Calculated properties

ordered Sn0.5Si0.125Ge0.375 in #8 (uniaxial strain ∥ [001]: -0.5%) was studied in SevenNet-0+D3(BJ) (machine-learned potential), where its lowest optical-branch frequency at the BZ center (negative for an imaginary mode) equals 41.53 cm^-1. Al2HfZn3 in P4/mmm was studied in r2SCAN, where its atomic volume equals 16 Å3/atom. AgIn3As2S2 in P-4m2 (at 1.5 GPa) was studied in PBEsol (remark: without LO-TO splitting), where its maximum zone-center phonon frequency (no LO-TO splitting) equals 291 cm^-1. Within PBEsol, Mg2GeSiP4 in I-4 is found to have a formation enthalpy of -0.4 eV per atom. Within HSE06, MgAlGaO4 in Imma is found to have an average bond length from Ga to its 6 closest atoms of 1.984 Å. Within SOGGA, zinc blende ZnSe in #216 (uniaxial strain ∥ [001]: -3%) (remark: doubtful) is found to have a ⟨ε∞⟩ of 7.430 and a static refractive index n(0) averaged over directions of 2.726. In the lab, unstrained ZnSe (F-43m) shows a refractive index of 2.4 (at 2500 nm). In the lab, unstrained ZnSe (cubic, F-43m) shows an electronic permittivity of 5.9. Heusler MgPd2In (in the unit cell of TiPd2In) was studied in HISS, where its mean density of states in a window of roughly ±0.2 eV centred on EF equals 0.289 states/eV per atom and its average Fermi velocity equals 12.40 10⁵ m/s. Au6AgPd in #65 was studied in PET-MAD-S 1.6 (machine-learned potential), where its formation enthalpy equals -0.1 eV per atom. NiAg3 in #139 was studied in HISS, where its computed band gap equals 0.0 eV. HgZn3S4 in P-43m was studied in r2SCAN (remark: doubtful), where its isotropic average of the lattice thermal conductivity tensor at 300 K in the absence of isotopic disorder equals 4.389 W/m-K. Within PET-OMAD-S (machine-learned potential), MgZrTa in Cmme (remark: without LO-TO splitting) is found to have a maximum zone-center phonon frequency (no LO-TO splitting) of 237 cm^-1. FrLaS2 in P63/mmc was studied in HSEsol, where its computed band gap equals 3.3 eV. Within HISS, SrAuSn in P4/nmm (on the lattice of SrRhSn) is found to have a computed band gap of 0.0 eV. Within r2SCAN, CdV2Te4 in C2/m is found to have an atomic volume of 27 Å3/atom. Within HISS, AgHfVO5 in #15 is found to have a computed direct band gap of 4.441 eV. Within MEAM (force field), gamma′-TiCo3 (biaxially strained by -1.2% in the (110) plane) is found to have an energy difference ΔE with respect to the unstrained lattice of 3.775 meV atom⁻¹ and an average in-plane stress (σxx + σyy)/2 (tensile > 0) of -4.349 GPa. RuPdO2 in #166 was studied in r2SCAN+rVV10, where its formation enthalpy equals -0.7 eV per atom. Within PBEsol, Sc2PbSnO6 in #146 (remark: without LO-TO splitting) is found to have a maximum zone-center phonon frequency (no LO-TO splitting) of 654 cm^-1. Within r2SCAN, ZrVC in Cmmm (on the lattice of TiVC) is found to have an average distance from each atom to its closest neighbor of 2.031 Å and an average distance from the Zr site to its 3 nearest neighbors of 2.108 Å. In3GaAl2P4As2 in #8 was studied in r2SCAN, where its hole effective mass mh* harmonically averaged over directions equals 0.212 m0, its ω_max(Γ) of the simulation cell equals 415.3 cm^-1 and its ΔE_mix vs. Cm Ga2AlP2As and Cm In2AlP2As equals -3.899 meV atom⁻¹. Al4NP2As in Pm was studied in r2SCAN, where its mean Al NN distance equals 2.068 Å. MgCu2ZnGa2 in P-3m1 was studied in PET-MAD-S 1.6 (machine-learned potential), where its GH equals 16.85 GPa, its polycrystalline Young's modulus (Hill) equals 47.11 GPa, its C11 equals 160.2 GPa, its C12 equals 90.40 GPa, its C13 equals 50.49 GPa and its C33 equals 73.65 GPa. Within PET-OMat-S+D3(BJ) (machine-learned potential), SrRuZnH6 in #160 is found to have a lowest optical-branch frequency at the BZ center (negative for an imaginary mode) of 107.7 cm^-1. Within r2SCAN+SOC, SrPt2Cd3 in P6/mmm is found to have a formation enthalpy of -0.5 eV per atom. Within LDA, Rb2LiIrI4Br2 in C2/m (remark: doubtful: it includes the strain energy of another functional's geometry) is found to have a ΔE_mix vs. P-3m1 Rb2LiIrBr6 and P-3m1 Rb2LiIrI6 of -3.600 meV atom⁻¹. SrCrF6 in #148 was studied in MVS, where its largest on-site spin moment equals 2.011 μ_B. Within AM05, ordered Sn0.25Ge0.375Si0.375 in #6 is found to have a mean density of states in a window of roughly ±0.4 eV centred on EF of 0.058 states/eV per atom. RbZnP in #129 was studied in r2SCAN, where its formation enthalpy equals -0.5 eV per atom. LiC2N3 in #63 was studied in MACE-MPA-0+D3(BJ) (machine-learned potential) (remark: without LO-TO splitting), where its maximum zone-center phonon frequency (no LO-TO splitting) equals 2272 cm^-1. Within PBEsol, ordered Cs0.5Na0.5MgP in #99 is found to have a C13 of 13.11 GPa, a C33 of 26.97 GPa, a C44 of 6.23 GPa, a Poisson's ratio (Voigt–Reuss–Hill average) of 0.261, a longitudinal sound velocity vl (polycrystalline) of 3.872 km/s and a transverse acoustic velocity vT in polycrystalline form of 2.202 km/s. Within PET-OMAD-S (machine-learned potential), BaRh2AsP in #107 (remark: without LO-TO splitting) is found to have a maximum zone-center phonon frequency (no LO-TO splitting) of 332 cm^-1. Within AM05, IrNiSn4 in #123 is found to have a formation enthalpy of -0.3 eV per atom.